Calculated properties

SrBi2 (P21/m) by r2SCAN+rVV10 => volume 33.8 Å³/atom
MoOs3 (Pm-3m, cubic) by r2SCAN meta-GGA => formation energy 0.04 eV/atom